{"compound": "Mg2HfSiO6", "space_group": "R3, no. 146", "method": "DFT (PBE)", "effective mass of electrons [mₑ]": 0.55}
{"compound": "ordered MoSe1.5Te0.5", "space_group": "P3m1, no. 156", "method": "DFT (PBEsol)", "effective mass of electrons [mₑ]": 0.55}
{"compound": "Y2Al3BN6", "space_group": "P3m1, no. 156", "method": "r2SCAN meta-GGA", "effective mass of electrons [mₑ]": 0.25}
{"compound": "InGaO3", "space_group": "Cm, no. 8", "system": "uniaxially strained by +1.5% along [010]", "method": "vdW-DF-C09", "effective mass of electrons [mₑ]": 0.19}
{"compound": "MgSn2GeO4", "space_group": "Cm, no. 8", "method": "MS2", "effective mass of electrons [mₑ]": 1.44}
{"compound": "SrPbZr2O6", "space_group": "Pmm2, no. 25", "method": "DFT (PBEsol)", "remark": "doubtful", "effective mass of electrons [mₑ]": 1.19}
{"compound": "β-NaFeO2-type ZnGeN2", "method": "DFT (PBE)", "effective mass of electrons [mₑ]": 0.17}
{"compound": "Y2Ga2AlInN6", "space_group": "P1", "method": "SCAN", "effective mass of electrons [mₑ]": 0.38}
{"compound": "thenardite (Na2SO4)", "space_group": "Fddd, no. 70", "system": "+3% biaxial strain parallel to (001)", "method": "r2SCAN meta-GGA", "effective mass of electrons [mₑ]": 0.53}
{"compound": "HfPtS2Se2", "space_group": "P3m1, no. 156", "system": "uniaxially strained by +2% along [1-100]", "method": "PBE+D3(BJ)", "remark": "doubtful: the gap is so narrow that the bands may be inverted", "effective mass of electrons [mₑ]": 0.49}
{"compound": "scheelite-type AgTcO4", "system": "uniaxial [001] strain of +3%, laterally clamped", "method": "DFT (PBE)", "effective mass of electrons [mₑ]": 1.08}
{"compound": "LaLuO3", "space_group": "P3m1, no. 156", "system": "using the LaScO3 cell parameters", "method": "rSCAN", "remark": "doubtful", "effective mass of electrons [mₑ]": 1.37}
{"compound": "ZrSiC2", "space_group": "R3m, no. 160", "system": "uniaxially strained by +0.8% along [0001]", "method": "DFT (PBE)", "effective mass of electrons [mₑ]": 0.49}
{"compound": "BaAg2SnS4", "space_group": "I222, no. 23", "system": "-0.5% biaxial strain parallel to (001)", "method": "DFT (PBEsol)", "remark": "doubtful: the gap is so narrow that the bands may be inverted", "effective mass of electrons [mₑ]": 0.30}
{"compound": "ordered KCl0.5Br0.5", "space_group": "P4mm, no. 99", "method": "DFT-LDA", "effective mass of electrons [mₑ]": 0.34}
{"compound": "M'-YTaO4", "space_group": "P2/c", "system": "+1.2% biaxial strain in the (001) plane", "method": "DFT (PBEsol)", "effective mass of electrons [mₑ]": 1.66}
{"compound": "GeSi5C6", "space_group": "P3m1, no. 156", "method": "DFT (PBEsol)", "effective mass of electrons [mₑ]": 0.43}
{"compound": "TiSiC2", "space_group": "P3m1, no. 156", "system": "+2.4% biaxial strain parallel to (0001)", "method": "RPBE", "effective mass of electrons [mₑ]": 0.31}
{"compound": "CaGaGeH", "space_group": "P3m1", "method": "DFT (PBE)", "effective mass of electrons [mₑ]": 0.21}
{"compound": "ordered In0.5Ga0.5S", "system": "2D form", "method": "DFT (PBE)", "effective mass of electrons [mₑ]": 0.24}
{"compound": "Al2GeSiO7", "space_group": "Cm, no. 8", "method": "DFT (PBEsol)", "effective mass of electrons [mₑ]": 0.44}
{"compound": "TiPt2S2Se4", "system": "sheet, -2% uniaxial strain along a shortest lattice vector", "method": "GFN1-xTB (tight binding)", "remark": "doubtful", "effective mass of electrons [mₑ]": 6.90}
{"compound": "Li2CuTeS3I", "space_group": "Cm, no. 8", "system": "+1% biaxial strain parallel to (010)", "method": "DFT (PBEsol)", "effective mass of electrons [mₑ]": 0.38}
{"compound": "ordered Si0.5Ge2.5P4", "space_group": "Cc, no. 9", "method": "DFT (PBE)", "remark": "doubtful: the gap is so narrow that the bands may be inverted", "effective mass of electrons [mₑ]": 0.32}